compound; symmetry; case; method; remark; result
diamond cubic Si; Fd-3m; As on Si's site next to As on Si's site, net spin 1 μB at charge +1 and 0 μB at charge 0; HSE06 hybrid DFT; "it has rearranged away from the named sites; the pair isn't bound at some charges; one vibration describes it poorly; from an extrapolated curve; such barriers missed their lab check, and real ones can be far lower"; classical hole capture barrier at charge 0 from the configuration coordinate diagram 0.00 eV
HfZrO4; #7; Ag at the Hf position (AgHf), spin state with total moment 0 μB for defect charge -1 and 1 μB for defect charge -2; HISS; such barriers missed their lab check, and real ones can be far lower; "classical barrier to electron trapping by the defect in charge state -1, from configuration-coordinate curves 1.67 eV; Marcus electron-capture barrier, q = -1 2.01 eV"
monoclinic HfO2; -; Hf vacancy defect adjacent to a H interstitial (Vac(Hf)–H(i)), M_tot = 0 μ_B at q = +1, M_tot = 1 μ_B at q = 0, metastable state at q = 0; HSE06 hybrid DFT; "a lower electronic state was found; the carrier changes its orbital on the way; one vibration describes it poorly; the host also self-traps holes; such barriers missed their lab check, and real ones can be far lower"; "classical hole capture barrier at charge 0 from the configuration coordinate diagram 0.13 eV; non-radiative hole-capture barrier by Marcus theory, starting from charge state 0 0.17 eV"
alpha-Al2O3; -; Mg at the Al position adjacent to an O vacancy defect (MgAl–VO), spin state with total moment 1 μB for defect charge 0 and 0 μB for defect charge -1; HSE06 hybrid DFT; such barriers missed their lab check, and real ones can be far lower; "classical barrier to electron trapping by the defect in charge state 0, from configuration-coordinate curves 0.66 eV; Marcus electron-capture barrier, q = 0 0.53 eV; classical hole capture barrier at charge -1 from the configuration coordinate diagram 1.54 eV; non-radiative hole-capture barrier by Marcus theory, starting from charge state -1 1.43 eV"
α-quartz GeO2; -; O vacancy defect (VO), M_tot = 1 μ_B at q = +1, M_tot = 0 μ_B at q = 0, metastable state at q = 0; HSE06 hybrid DFT; "one charge is never the lowest (negative U); such barriers missed their lab check, and real ones can be far lower"; "classical barrier to electron trapping by the defect in charge state +1, from configuration-coordinate curves 0.09 eV; Marcus electron-capture barrier, q = +1 0.07 eV; non-radiative hole-capture barrier by Marcus theory, starting from charge state 0 1.01 eV"
4H-SiC; -; C vacancy defect adjacent to a H interstitial (Vac(C)–H(i)), at the h site of C, total magnetic moment 1 μ_B for q = +2 and 0 μ_B for q = +1, metastable configuration for q = +1; r2SCAN meta-GGA; "one charge is never the lowest (negative U); such barriers missed their lab check, and real ones can be far lower"; "classical hole capture barrier at charge +1 from the configuration coordinate diagram 0.01 eV; non-radiative hole-capture barrier by Marcus theory, starting from charge state +1 0.01 eV"
hexagonal GaN; -; F at the N position adjacent to S at the N position (FN–SN), M_tot = 0 μ_B at q = +3, M_tot = 1 μ_B at q = +2, metastable state at q = +3; DD-r2SCAN; "one charge is never the lowest (negative U); the pair isn't bound at some charges; one vibration describes it poorly; from an extrapolated curve; such barriers missed their lab check, and real ones can be far lower"; "classical barrier to electron trapping by the defect in charge state +3, from configuration-coordinate curves 0.00 eV; Marcus electron-capture barrier, q = +3 0.00 eV; non-radiative hole-capture barrier by Marcus theory, starting from charge state +2 0.12 eV"
InGaZnO4; #10; Ga antisite on the Zn site adjacent to an In vacancy defect (GaZn–VIn), ordered-cation cell, In site, coordination number 6 (O), d_avg = 2.19 Å, M = 1 μB (q = +1), M = 2 μB (q = 0), metastable at q = +1; HISS; "may be a broken-symmetry spin state; one charge is never the lowest (negative U); the same atoms are lower as another defect; such barriers missed their lab check, and real ones can be far lower"; "classical hole capture barrier at charge 0 from the configuration coordinate diagram 0.02 eV; non-radiative hole-capture barrier by Marcus theory, starting from charge state 0 0.02 eV"
β-Ga2O3; -; Cd at the Ga position (CdGa), Ga site with O coordination number 6 and average bond distance 2.00 Å, supercell moment 1 μB for charge 0, 0 μB for charge -1; HSE06 hybrid DFT; such barriers missed their lab check, and real ones can be far lower; "classical barrier to electron trapping by the defect in charge state 0, from configuration-coordinate curves 1.73 eV; Marcus electron-capture barrier, q = 0 2.24 eV"
ZB GaAs; -; W interstitial (W(i)), spin state with total moment 3 μB for defect charge +3 and 2 μB for defect charge +2; r2SCAN meta-GGA; "one charge would lose its carrier to a band; from an extrapolated curve; such barriers missed their lab check, and real ones can be far lower"; classical barrier to electron trapping by the defect in charge state +3, from configuration-coordinate curves 1.22 eV
anatase (TiO2); -; Fe at the Ti position (FeTi), spin state with total moment 5 μB for defect charge -1 and 4 μB for defect charge -2; HSE06 hybrid DFT; such barriers missed their lab check, and real ones can be far lower; classical barrier to electron trapping by the defect in charge state -1, from configuration-coordinate curves 0.14 eV